DFT results

Formula	Space group	Functional	Remark	MoFeB–MoCoB mixing energy (P-62m endmembers as reference) [meV per atom]
Mo3FeCo2B3	Amm2	DFT (PBE)	doubtful: it includes the strain energy of another functional's geometry	-2.784